DFT-PBEsol gives In2GaPAs2 (010) (space group Cm, no. 8) (4.2 Å film) a surface energy σ of 0.5 J/m2. DFT-PBE predicts that the (100) surface of TiO2-II (space group Pbcn) (9.2 Å film) has a surface energy σ of 1.1 J/m2. When TiO2 (rutile, P42/mnm) is measured, the mean surface energy is 2.2 J/m² (surface enthalpy). DFT-PBE gives β1-trinickel silicide (111) (6.1 Å film) a surface energy σ of 1.8 J/m2. revPBE gives the (001) surface of SrSi2 (space group P4332) (9.7 Å film) (remark: doubtful: it includes the strain energy of another functional's geometry) a surface energy σ of 0.8 J/m2. DFT (LDA) gives Co9Cu (010) (space group Amm2, no. 38) (6.3 Å film) (remark: doubtful: it includes the strain energy of another functional's geometry) a surface energy σ of 4.0 J/m2. DFT-PBEsol gives Bi2Sb2SeTe5 (010) (space group Cm, no. 8) (8.6 Å film) a surface energy σ of 0.4 J/m2. DFT-PBE predicts that the (001) surface of periclase (magnesium monoxide) (8.5 Å film) has a surface energy σ of 0.9 J/m2. Experiment gives it a surface energy of 1.2 J/m² ((001) face, extrapolated to 0 K). SevenNet-0 (machine-learned potential) gives WMoSi4 (100) (space group C2/m, no. 12) (11.8 Å film) a surface energy σ of 1.2 J/m2. rigid-ion Morse (force field) predicts that rock-salt burnt lime (110) (space group Fm-3m, no. 225) (8.6 Å film) has a surface energy σ of 1.5 J/m2. As measured, CaO (Fm-3m) has a mean surface energy of 1.31 J/m² (heat of solution). vdW-DF-C09 gives HfZr2N3 (10-10) (space group P-3m1, no. 164) (5.5 Å film) (remark: doubtful: it includes the strain energy of another functional's geometry) a surface energy σ of 3.2 J/m2. r2SCAN+rVV10 gives zircon-type scandium(III) phosphate (110) (space group I41/amd, no. 141) (9.3 Å film) (remark: doubtful: it includes the strain energy of another functional's geometry) a surface energy σ of 1.2 J/m2. PET-OMat-S (machine-learned potential) gives RhCo2 (10-10) (space group P-3m1, no. 164) (9.0 Å film) a surface energy σ of 2.3 J/m2. PET-OMAD-S (machine-learned potential) gives the (100) surface of LaCo2B2 (space group I4/mmm) (7.1 Å film) a surface energy σ of 2.1 J/m2. DFT-PBE predicts that PdPb2 (100) (space group I4/mcm, no. 140) (10.5 Å film) has a surface energy σ of 0.5 J/m2. SevenNet-0 (machine-learned potential) gives wurtzite cadmium monoxide (11-20) (5.5 Å film) a surface energy σ of 0.7 J/m2. As measured, CdO (Fm-3m) has a mean surface energy of 0.5 J/m² (rough surface enthalpy from heat of dissolution of powder, heat of solution calorimetry). WC gives the (010) surface of TiAl2 (space group Cmmm) (18.1 Å film) (remark: doubtful: it includes the strain energy of another functional's geometry) a surface energy σ of 1.7 J/m2. PBE+D3(BJ) predicts that the (11-20) surface of Ga5P2As3 (space group R3m) (7.9 Å film) (remark: doubtful: it includes the strain energy of another functional's geometry) has a surface energy σ of 0.9 J/m2. DFT-PBE gives MgZn2O3 (010) (space group Imm2, no. 44) (4.9 Å film) a surface energy σ of 0.9 J/m2. MACE-MPA-0 (machine-learned potential) predicts that Cu3In2AlO6 (010) (space group C2/m, no. 12) (14.4 Å film) has a surface energy σ of 1.0 J/m2. revPBE predicts that CoNiSi2 (001) (space group P21, no. 4) (8.9 Å film) (remark: doubtful: it includes the strain energy of another functional's geometry) has a surface energy σ of 1.3 J/m2. DFT (LDA) gives the (11-20) surface of GaAl2As3 (space group P3m1) (10.1 Å film) (remark: doubtful: it includes the strain energy of another functional's geometry) a surface energy σ of 0.9 J/m2. PET-MAD-S 1.6 (machine-learned potential) gives GaAl3O6 (11-20) (space group R-3, no. 148) (4.9 Å film) a surface energy σ of 1.6 J/m2. DFT-PBE gives the (11-20) surface of CsSbF6 (caesium hexafluoroantimonate) (space group R-3, no. 148) (4.1 Å film) a surface energy σ of 0.1 J/m2. PET-OMat-S (machine-learned potential) predicts that Ga2PSb (11-20) (space group R-3m, no. 166) (5.6 Å film) has a surface energy σ of 0.5 J/m2.